Calculated properties

At the r²SCAN+SOC level, a (010)-oriented surface of intermetallic V₂Mo₁₃ [P1̄, no. 2] (12.7 Å thick film) shows a work function φ of 4.05 eV.

At the r2SCAN level, the (001) surface of Mg2PdAu8 [C2/m] (12.4 Å film) shows a work function φ of 4.75 eV.

According to r2SCAN, a (100)-oriented surface of intermetallic BaMgCu [P4/nmm, no. 129] (10.8 Å thick film) has a work function φ of 2.85 eV.

According to HSE06, the (100) surface of Ni7GaP2 [I4/mmm] (5.4 Å film) has a work function φ of 4.62 eV.